DFT results

r2SCAN+rVV10 run on AgCuSnTe3 (space group P2_1/m) finished: magnetic moment = 0.00 μB per atom
r2SCAN run on MgNiGe (space group Pnma) finished: magnetic moment = 0.00 μB per atom
r2SCAN run on Ti2VO5 (space group C2/c) finished: magnetic moment = 0.00 μB per atom
r2SCAN run on PrAuCd (space group P-62m) (remark: 4f moments left out) finished: magnetic moment = 0.00 μB per atom